| formula | space group | theory | theoretical density [g/cm3] | E_coh per atom [eV per atom] |
|---|---|---|---|---|
| O3SbSc | R3m, No. 160 | r2SCAN+rVV10 | 4.90 | 5.72 |